MoS2 in P-62c / HSE06 / calculated E_gap 1.7 eV
L21 Ru2VGe / a learned potential, on slabs that it relaxed and DFT didn't / average surface energy of the equilibrium crystal shape from slabs relaxed with a machine-learned potential rather than DFT 2.46 J m-2 / area fraction of the dominant facet family in the Wulff shape (MLIP-relaxed slabs, no DFT relaxation) 70 % / flatness of the equilibrium crystal shape from slabs relaxed with a machine-learning potential rather than DFT 1 / Wulff shape elongation (MLIP-relaxed slabs, no DFT relaxation) 1 / sphericity Ψ of the Wulff construction from slabs optimized with a machine-learned interatomic potential and not with DFT 0.95
Ag3 Cu1 Ge8 Na20 Se28 in P2 / HSEsol / ρ 4.03 g/cm³
CeNiCu in Pnma / r²SCAN / ρ 8.51 g/cm³ / cohesive energy 4.39 eV atom⁻¹ / electronic density of states at the Fermi level N(E_F) 1.156 per eV per atom
(001) Co1 Ge2 Sr1 surface in Cmcm / r²SCAN / workfunction 3.7 eV
Ba4 Cl1 N2 in R-3m / r²SCAN+rVV10 / bulk modulus B 29 GPa
Bi4 La1 Ni2 O4 in I4/mmm / r²SCAN+rVV10 / ρ 9.18 g/cm³ / E_compound − E_competing phases 132 meV atom⁻¹ / cohesive energy 4.51 eV atom⁻¹ / electronic density of states at the Fermi level N(E_F) 0.40 per eV per atom
BiAu4Sb4P7F48 in P1 / HSE06+D3 / calculated direct gap E_g^dir 5.16 eV / calculated E_g (with SOC) 5.05 eV / ρ 4.11 g/cm³ / E_compound − E_competing phases 171 meV atom⁻¹
Cs2Zr11Al3Bi2 in I4/mmm / r²SCAN / ρ 5.51 g/cm³ / E_compound − E_competing phases 71 meV atom⁻¹ / cohesive energy 4.73 eV atom⁻¹ / electronic density of states at the Fermi level N(E_F) 0.78 per eV per atom
Cs6 Ga4 Pt1 S10 in P-1 / the study of doping limits (r²SCAN, against HSE06's band edges) / p-type Fermi-level pinning energy above the valence-band maximum 0.15 eV / n-type doping limit below the CBM 1.49 eV
C2 Ga1 Ta3 in P63/mmc / r²SCAN / shear modulus 160 GPa / Young's modulus 394 GPa
As1 B4 Ta3 in P-6m2 / r²SCAN / ρ 12.48 g/cm³ / E_compound − E_competing phases 80 meV atom⁻¹ / cohesive energy 7.10 eV atom⁻¹ / electronic density of states at the Fermi level N(E_F) 0.27 per eV per atom
Mg2 O5 W1 in Cmcm / HSE06 / calculated direct gap E_g^dir 4.29 eV / calculated E_g (with SOC) 3.88 eV
BaMgH3Cl in Pnma, (110) surface / r²SCAN / E_surf 0.3 J m-2
Cd1 Cl1 F1 in R-3m / HSE06+D3 / calculated direct gap E_g^dir 4.67 eV / calculated E_g (with SOC) 4.60 eV / ρ 4.96 g/cm³ / E_compound − E_competing phases 3 meV atom⁻¹
TcCu49Ge6 in Pmm2 / r²SCAN / heat of formation 0.0 eV atom⁻¹